{"compound": "low-density non-crystalline InGaZnO₄ (mass density 5.53 g/cm³)", "system": "O atom (bonded to 1 In, 1 Ga and 1 Zn; to 1 In, 1 Ga and 2 Zn without the defect; 1.90 Å from the defect) at an O vacancy (charge +2; the missing O was bonded to 1 In, 2 Ga and 1 Zn; nearest metals In at 2.4 Å, Ga at 2.5 Å, Zn at 2.5 Å, Ga at 2.7 Å and Ga at 3.3 Å)", "method": "DFT (r2SCAN)", "remark": "not checked against measurements; a learned potential made the glass; without the cell's charged background, about 0.2 eV higher per unit of positive charge; with the core hole its sign may differ", "initial-state O 1s binding-energy shift (relative to its element's mean in the defect-free film) [eV]": 0.19, "initial-state O 1s binding-energy shift (relative to the same atom without the defect) [eV]": 0.34}
{"compound": "amorphous Ga-Zn oxide (Ga:Zn = 1:1)", "system": "O atom (bonded to 2 Ga and 1 Zn; 3.00 Å from the defect) at an O vacancy (charge 0; the missing O was bonded to 1 Ga and 3 Zn; nearest metals Zn at 1.5 Å, Ga at 1.7 Å, Zn at 1.8 Å, Zn at 2.5 Å and Ga at 3.3 Å)", "method": "DFT (r2SCAN)", "remark": "not checked against measurements; a learned potential made the glass; with the core hole its sign may differ", "initial-state O 1s binding-energy shift (relative to its element's mean in the defect-free film) [eV]": 0.05, "initial-state O 1s binding-energy shift (relative to the same atom without the defect) [eV]": -0.11}
{"compound": "amorphous In-Ga oxide (In:Ga = 1:1)", "system": "O atom (bonded to 3 In and 1 Ga; 3.41 Å from the defect) at interstitial H (charge -1; as a hydroxyl; nearest metals In at 2.7 Å, In at 2.7 Å, Ga at 2.9 Å, In at 3.0 Å and In at 3.0 Å)", "method": "DFT (r2SCAN)", "remark": "not checked against measurements; a learned potential made the glass; metals trap two of the electrons, and in HSE06 such forms are almost never as stable as charge +1; without the cell's charged background, about 0.2 eV higher per unit of positive charge; with the core hole its sign may differ", "initial-state O 1s binding-energy shift (relative to its element's mean in the defect-free film) [eV]": 0.61, "initial-state O 1s binding-energy shift (relative to the same atom without the defect) [eV]": -0.03}
{"compound": "amorphous oxide with a metal composition of In:Ga:Zn = 1:1:4", "system": "O atom (bonded to 2 Ga and 1 Zn; 3.98 Å from the defect) at interstitial H (charge -1; as H on metal; nearest metals Zn at 1.7 Å, In at 1.9 Å, Zn at 2.5 Å, In at 2.9 Å and Zn at 3.2 Å)", "method": "DFT (r2SCAN)", "remark": "not checked against measurements; a learned potential made the glass; usually not the lowest form at this charge; without the cell's charged background, about 0.2 eV higher per unit of positive charge; with the core hole its sign may differ", "initial-state O 1s binding-energy shift (relative to its element's mean in the defect-free film) [eV]": 0.01, "initial-state O 1s binding-energy shift (relative to the same atom without the defect) [eV]": 0.00}
{"compound": "amorphous oxide with a metal composition of In:Ga:Zn = 5:1:6", "system": "O vacancy holding one H (charge -1; with two electrons trapped on metals)", "method": "DFT (r2SCAN)", "remark": "not checked against measurements; a learned potential made the glass; without the cell's charged background, about 0.2 eV higher per unit of positive charge; with the core hole its sign may differ; most sites may ionize in a larger cell; some sites aren't minima in HSE06; some sites include a lasting rearrangement of the glass; most sites are probably less stable than at charge +1", "initial-state O 1s binding-energy shift (averaged over the O within 4 Å of the defect, relative to the same atoms without it, mean over 12 sites) [eV]": -0.03, "initial-state O 1s binding-energy shift (averaged over the O within 4 Å of the defect, relative to the same atoms without it, lowest of 12 sites) [eV]": -0.14, "initial-state O 1s binding-energy shift (averaged over the O within 4 Å of the defect, relative to the same atoms without it, highest of 12 sites) [eV]": 0.06}
{"compound": "a-In-Ga-O (cation ratio In:Ga = 2:1)", "system": "O atom (bonded to 3 In and 1 Ga; 3.05 Å from the defect) at an O vacancy holding one H (charge +1; as H on metal; the missing O was bonded to 3 In and 1 Ga; nearest metals In at 2.1 Å, Ga at 2.1 Å, In at 2.4 Å, In at 2.6 Å and In at 3.3 Å)", "method": "DFT (r2SCAN)", "remark": "not checked against measurements; a learned potential made the glass; without the cell's charged background, about 0.2 eV higher per unit of positive charge; with the core hole its sign may differ", "initial-state O 1s binding-energy shift (relative to its element's mean in the defect-free film) [eV]": 0.36, "initial-state O 1s binding-energy shift (relative to the same atom without the defect) [eV]": 0.02}
{"compound": "amorphous oxide with a metal composition of In:Ga:Zn = 2:1:1", "system": "O atom (bonded to 3 In and 1 Zn; 3.66 Å from the defect) at an O vacancy holding one H (charge -1; as H on metal; the missing O was bonded to 2 In and 1 Ga; nearest metals Ga at 1.5 Å, In at 1.7 Å, In at 2.3 Å, Ga at 3.8 Å and In at 3.9 Å)", "method": "DFT (r2SCAN)", "remark": "not checked against measurements; a learned potential made the glass; metals trap two of the electrons, and in HSE06 such forms are almost never as stable as charge +1; without the cell's charged background, about 0.2 eV higher per unit of positive charge; with the core hole its sign may differ", "initial-state O 1s binding-energy shift (relative to its element's mean in the defect-free film) [eV]": -0.10, "initial-state O 1s binding-energy shift (relative to the same atom without the defect) [eV]": -0.34}
{"compound": "non-crystalline Ga₂O₃", "system": "O atom (bonded to 3 Ga; 2.67 Å from the defect) at an O vacancy holding one H (charge +1; as H on metal; the missing O was bonded to 3 Ga; nearest metals Ga at 1.8 Å, Ga at 1.8 Å, Ga at 2.6 Å, Ga at 3.1 Å and Ga at 3.4 Å)", "method": "DFT (r2SCAN)", "remark": "not checked against measurements; a learned potential made the glass; without the cell's charged background, about 0.2 eV higher per unit of positive charge; with the core hole its sign may differ", "initial-state O 1s binding-energy shift (relative to its element's mean in the defect-free film) [eV]": 0.53, "initial-state O 1s binding-energy shift (relative to the same atom without the defect) [eV]": 0.41}
{"compound": "amorphous oxide with a metal composition of In:Ga:Zn = 1:2:1", "system": "O atom (bonded to 3 Ga; 3.26 Å from the defect) at an O vacancy (charge 0; the missing O was bonded to 2 Ga and 1 Zn; nearest metals Zn at 1.6 Å, Ga at 1.6 Å, Ga at 1.6 Å, Ga at 3.1 Å and Ga at 3.3 Å)", "method": "DFT (r2SCAN)", "remark": "not checked against measurements; a learned potential made the glass; with the core hole its sign may differ", "initial-state O 1s binding-energy shift (relative to its element's mean in the defect-free film) [eV]": -0.24, "initial-state O 1s binding-energy shift (relative to the same atom without the defect) [eV]": 0.00}
{"compound": "amorphous oxide with a metal composition of In:Ga:Zn = 5:1:3", "system": "O atom (bonded to 4 In; 2.22 Å from the defect) at interstitial H (charge +1; as a hydroxyl; nearest metals In at 2.6 Å, Zn at 2.6 Å, In at 2.6 Å, In at 2.6 Å and In at 2.7 Å)", "method": "DFT (r2SCAN)", "remark": "not checked against measurements; a learned potential made the glass; without the cell's charged background, about 0.2 eV higher per unit of positive charge; with the core hole its sign may differ", "initial-state O 1s binding-energy shift (relative to its element's mean in the defect-free film) [eV]": -0.31, "initial-state O 1s binding-energy shift (relative to the same atom without the defect) [eV]": 0.17}
{"compound": "amorphous In-Ga-Zn oxide (In:Ga:Zn = 1:1:2)", "system": "O atom (neighbours Zn at 1.96 Å (which has 3 O), Zn at 2.07 Å (5 O), In at 2.11 Å (5 O), Zn at 2.16 Å (5 O), In at 2.63 Å (6 O); 2.66 Å from the defect) at interstitial H (charge -1; as H on metal; nearest metals Zn at 1.7 Å, Zn at 1.7 Å, Zn at 2.7 Å, In at 2.9 Å and Zn at 3.0 Å)", "method": "DFT (r2SCAN)", "remark": "not checked against measurements; a learned potential made the glass; usually not the lowest form at this charge; without the cell's charged background, about 0.2 eV higher per unit of positive charge; with the core hole its sign may differ", "initial-state O 1s binding-energy shift (relative to its element's mean in the defect-free film) [eV]": -0.08, "initial-state O 1s binding-energy shift (relative to the same atom without the defect) [eV]": 0.24}
{"compound": "non-crystalline In₂O₃", "system": "O atom (bonded to 4 In; to 3 In without the defect; 2.56 Å from the defect) at interstitial H (charge -1; as H on metal; nearest metals In at 1.9 Å, In at 2.0 Å, In at 2.8 Å, In at 2.8 Å and In at 3.1 Å)", "method": "DFT (r2SCAN)", "remark": "not checked against measurements; a learned potential made the glass; usually not the lowest form at this charge; includes a lasting rearrangement of the glass; without the cell's charged background, about 0.2 eV higher per unit of positive charge; with the core hole its sign may differ", "initial-state O 1s binding-energy shift (relative to its element's mean in the defect-free film) [eV]": -0.20, "initial-state O 1s binding-energy shift (relative to the same atom without the defect) [eV]": -0.22}
{"compound": "amorphous oxide with a metal composition of In:Ga:Zn = 4:2:3", "system": "O atom (bonded to 1 Ga and 2 Zn; to 1 In, 1 Ga and 2 Zn without the defect; 3.01 Å from the defect) at an O vacancy (charge +2; the missing O was bonded to 1 In, 2 Ga and 1 Zn; nearest metals In at 2.2 Å, Ga at 2.2 Å, Ga at 2.4 Å, Zn at 3.1 Å and Ga at 3.2 Å)", "method": "DFT (r2SCAN)", "remark": "not checked against measurements; a learned potential made the glass; the structure isn't a minimum in HSE06; without the cell's charged background, about 0.2 eV higher per unit of positive charge; with the core hole its sign may differ", "initial-state O 1s binding-energy shift (relative to its element's mean in the defect-free film) [eV]": -0.37, "initial-state O 1s binding-energy shift (relative to the same atom without the defect) [eV]": -0.28}
{"compound": "amorphous oxide with a metal composition of In:Ga:Zn = 10:1:1", "system": "O atom (bonded to 2 In and 1 Zn; 3.17 Å from the defect) at an O vacancy holding two H (charge +2; as one H on metal and a hydroxyl; the missing O was bonded to 3 In; nearest metals In at 1.8 Å, In at 2.3 Å, In at 2.3 Å, In at 3.2 Å and In at 3.6 Å)", "method": "DFT (r2SCAN)", "remark": "not checked against measurements; a learned potential made the glass; without the cell's charged background, about 0.2 eV higher per unit of positive charge; with the core hole its sign may differ", "initial-state O 1s binding-energy shift (relative to its element's mean in the defect-free film) [eV]": -0.49, "initial-state O 1s binding-energy shift (relative to the same atom without the defect) [eV]": 0.01}
{"compound": "amorphous oxide with a metal composition of In:Ga:Zn = 1:3:2", "system": "O atom (bonded to 1 In and 3 Zn; 3.34 Å from the defect) at interstitial H (charge -1; as H on metal; nearest metals Zn at 1.7 Å, In at 1.8 Å, Ga at 2.8 Å, In at 3.2 Å and Zn at 3.2 Å)", "method": "DFT (r2SCAN)", "remark": "not checked against measurements; a learned potential made the glass; the structure isn't a minimum in HSE06; usually not the lowest form at this charge; without the cell's charged background, about 0.2 eV higher per unit of positive charge; with the core hole its sign may differ", "initial-state O 1s binding-energy shift (relative to its element's mean in the defect-free film) [eV]": -0.17, "initial-state O 1s binding-energy shift (relative to the same atom without the defect) [eV]": 0.09}
{"compound": "amorphous Ga-Zn oxide (Ga:Zn = 2:1)", "system": "O atom (bonded to 2 Ga and 1 Zn; 3.16 Å from the defect) at an O vacancy (charge +2; the missing O was bonded to 3 Ga; nearest metals Ga at 2.0 Å, Ga at 2.2 Å, Ga at 2.4 Å, Zn at 3.1 Å and Ga at 3.1 Å)", "method": "DFT (r2SCAN)", "remark": "not checked against measurements; a learned potential made the glass; without the cell's charged background, about 0.2 eV higher per unit of positive charge; with the core hole its sign may differ", "initial-state O 1s binding-energy shift (relative to its element's mean in the defect-free film) [eV]": 0.35, "initial-state O 1s binding-energy shift (relative to the same atom without the defect) [eV]": 0.35}
{"compound": "a-In-Ga-O (cation ratio In:Ga = 1:5)", "system": "O atom (bonded to 2 In and 1 Ga; 3.06 Å from the defect) at interstitial H (charge -1; as a hydroxyl; nearest metals Ga at 2.5 Å, In at 2.5 Å, Ga at 2.5 Å, Ga at 2.8 Å and In at 2.9 Å)", "method": "DFT (r2SCAN)", "remark": "not checked against measurements; a learned potential made the glass; metals trap two of the electrons, and in HSE06 such forms are almost never as stable as charge +1; without the cell's charged background, about 0.2 eV higher per unit of positive charge; with the core hole its sign may differ", "initial-state O 1s binding-energy shift (relative to its element's mean in the defect-free film) [eV]": -0.21, "initial-state O 1s binding-energy shift (relative to the same atom without the defect) [eV]": -0.04}
{"compound": "amorphous In-Ga-Zn oxide (In:Ga:Zn = 2:2:1)", "system": "O atom (bonded to 2 Ga and 1 Zn; 2.84 Å from the defect) at interstitial H (charge -1; as H on metal; nearest metals In at 1.9 Å, In at 2.0 Å, Ga at 2.6 Å, Ga at 3.1 Å and In at 3.1 Å)", "method": "DFT (r2SCAN)", "remark": "not checked against measurements; a learned potential made the glass; usually not the lowest form at this charge; without the cell's charged background, about 0.2 eV higher per unit of positive charge; with the core hole its sign may differ", "initial-state O 1s binding-energy shift (relative to its element's mean in the defect-free film) [eV]": -0.18, "initial-state O 1s binding-energy shift (relative to the same atom without the defect) [eV]": -0.08}
{"compound": "a-In-Zn-O (cation ratio In:Zn = 1:1)", "system": "O atom (bonded to 2 In and 1 Zn; 3.79 Å from the defect) at an O vacancy (charge 0; the missing O was bonded to 3 In and 1 Zn; nearest metals Zn at 1.9 Å, In at 2.1 Å, In at 2.2 Å, In at 2.7 Å and Zn at 3.3 Å)", "method": "DFT (r2SCAN)", "remark": "not checked against measurements; a learned potential made the glass; the structure isn't a minimum in HSE06; it may ionize in a larger cell; with the core hole its sign may differ", "initial-state O 1s binding-energy shift (relative to its element's mean in the defect-free film) [eV]": -0.54, "initial-state O 1s binding-energy shift (relative to the same atom without the defect) [eV]": -0.01}
{"compound": "amorphous oxide with a metal composition of In:Ga:Zn = 4:1:1", "system": "O atom (bonded to 4 In; 3.62 Å from the defect) at interstitial H (charge -1; as a hydroxyl; nearest metals In at 2.4 Å, Zn at 2.5 Å, In at 2.5 Å, In at 2.8 Å and In at 2.9 Å)", "method": "DFT (r2SCAN)", "remark": "not checked against measurements; a learned potential made the glass; metals trap two of the electrons, and in HSE06 such forms are almost never as stable as charge +1; includes a lasting rearrangement of the glass; without the cell's charged background, about 0.2 eV higher per unit of positive charge; with the core hole its sign may differ", "initial-state O 1s binding-energy shift (relative to its element's mean in the defect-free film) [eV]": -0.07, "initial-state O 1s binding-energy shift (relative to the same atom without the defect) [eV]": -0.10}
{"compound": "a-Ga-Zn-O (cation ratio Ga:Zn = 1:5)", "system": "O atom (bonded to 4 Zn; 3.98 Å from the defect) at interstitial H (charge +1; as a hydroxyl; nearest metals Zn at 2.6 Å, Zn at 2.7 Å, Zn at 2.8 Å, Zn at 3.0 Å and Zn at 3.0 Å)", "method": "DFT (r2SCAN)", "remark": "not checked against measurements; a learned potential made the glass; includes a lasting rearrangement of the glass; without the cell's charged background, about 0.2 eV higher per unit of positive charge; with the core hole its sign may differ", "initial-state O 1s binding-energy shift (relative to its element's mean in the defect-free film) [eV]": 0.32, "initial-state O 1s binding-energy shift (relative to the same atom without the defect) [eV]": 0.00}
{"compound": "amorphous oxide with a metal composition of In:Ga:Zn = 3:1:1", "system": "O atom (bonded to 4 In; 2.78 Å from the defect) at interstitial H (charge -1; as H on metal; nearest metals Ga at 1.7 Å, In at 1.8 Å, Zn at 2.7 Å, In at 3.2 Å and In at 3.3 Å)", "method": "DFT (r2SCAN)", "remark": "not checked against measurements; a learned potential made the glass; usually not the lowest form at this charge; without the cell's charged background, about 0.2 eV higher per unit of positive charge; with the core hole its sign may differ", "initial-state O 1s binding-energy shift (relative to its element's mean in the defect-free film) [eV]": 0.15, "initial-state O 1s binding-energy shift (relative to the same atom without the defect) [eV]": -0.21}